r2SCAN+rVV10 predicts that an α-In2Se3-type monolayer of In2S3 at the transition state of uniform polarization reversal (the polar form is taken with its fourfold metal below and sixfold above, doped by two symmetric gates, carriers at 300 K, atoms held fixed) (remark: not checked against measurements) has an electronic free energy relative to its polar form with 10×10¹³ holes per cm² of 44.43 meV per 5-atom cell, an electronic free energy relative to its polar form with 3×10¹³ holes per cm² of 30.37 meV per 5-atom cell, an electronic free energy relative to its polar form with 1×10¹³ holes per cm² of 26.48 meV per 5-atom cell, an electronic free energy relative to its polar form with no carriers of 24.63 meV per 5-atom cell, an electronic free energy relative to its polar form with 1×10¹³ electrons per cm² of 26.16 meV per 5-atom cell and an electronic free energy relative to its polar form with 3×10¹³ electrons per cm² of 28.98 meV per 5-atom cell.